Calculated properties

* amorphous InGaZnO_x (In/Ga/Zn molar ratio 2/1/2), O atom (bonded to 2 In and 1 Zn; 3.02 Å from the defect) at interstitial H (charge -1; as H on metal; nearest metals Zn at 1.6 Å, Ga at 2.9 Å, In at 3.0 Å, Zn at 3.0 Å and In at 3.5 Å): r²SCAN (remark: such values missed their lab check; a learned potential made the glass; usually not the lowest form at this charge) ¹⁷O quadrupolar coupling constant C_Q 4.37 MHz, electric-field-gradient (EFG) asymmetry η 0.64
* CH3CH2O adsorbed on Ru(0001) precovered with 1.3 dmbd per nm², 1.59 nm² cell, dmbd: 2,3-dimethylbutadiene: optB88-vdW//rev-vdW-DF2 (remark: the same calculation in rev-vdW-DF2 missed its lab check on clean surfaces; the clean surface's cell may differ in width) adsorption energy difference from the bare surface (positive if weaker) 0.10 eV
* α-Al2O3 in R-3c, Ga on Al's site next to Hf on Al's site, charge 0, spin 1/2, about C3 symmetry, nucleus: Al with 6 O at 1.80 to 2.00 Å, 2.91 Å from the atom with the most spin, mean of 3 alike: HSE06 (remark: this charge is never the stable one) quadrupole coupling constant C_Q(²⁷Al) -4.25 MHz, EFG asymmetry (V_xx − V_yy)/V_zz 0.54, local spin population from Voronoi analysis -0.001 electrons, p contribution to the site's PAW-sphere spin magnetisation -0.001 electrons
* 2H-tungsten disulfide in P63/mmc, hexagonal, W vacancy complexed with H in an interstitial position, 2H polytype, at the measured lattice, charge 0, Cs symmetry, local vibrational mode: the highest of 3, mainly a stretch of S-H: r²SCAN fraction of the mode's kinetic energy localized on the defect's H atom 0.97, fraction of the mode's kinetic energy on one S atom 1.35 Å from the defect H atom 0.03, tilt of the defect H atom's oscillation direction away from the c-axis 42 deg
* SiH2I_ad on the Si termination of tetragonal WSi2(112) already bearing Br adatoms at an areal density of 6.4 nm⁻², A = 1.24 nm²: rev-vdW-DF2 (remark: this method missed its lab check on clean surfaces; the surface itself rearranges; the layer rearranges into a higher form than its reference, and a lower one may exist; the layer has a lower arrangement that the search missed) E_form (ref. SiH4(g), HI(g), H2(g)) -0.50 eV
* β-Si3N4(0001) with 6.0 F and 6.0 NH per nm², surface Si atom (bonded to 3 N, and to N of the adsorbate; 1.2 Å below the adsorbate-free surface's top heavy atom) beside reacted Zr(NMe2)4 (split into C6H18FN3Zr (with F from the slab, with no bond to the surface) and C2H6N (on Si)), coverage 0.67 per nm²: r2SCAN+rVV10 (remark: other products may be lower) Si-N bond length (min) 1.70 Å, Si-N bond length (max) 1.76 Å, length of the Si-N bond to the adsorbed species 1.71 Å
* bare (-111)-oriented monoclinic ZrO2 surface, ordered monolayer of the carboxylic acid C7HF5O2 (R-COOH → RCOO* + H*, R = pentafluorophenyl, H* on a surface anion), surface density 2.25 molecules per nm², 1 in each cell: r2SCAN+rVV10 on rev-vdW-DF2 geometries (remark: not checked against measurements) average reaction energy per adsorbate (uncoated surface and gas as reference, negative = favourable) -3.00 eV
* P-4m2 GaAlAs2 with 6.8×10²⁰ S atoms/cm³ occupying 3.12% of the As positions, ordered alloy, neutral dopants in a periodic supercell, undoped r2SCAN lattice parameters, without SOC: HSE06 on r2SCAN geometries (remark: not checked against measurements) root-mean-square matrix element for electron scattering by dopants, multiplied by the cell volume, at wavevector transfer 1.11 Å⁻¹ and 0.00 eV from the band edge 110 eV Å³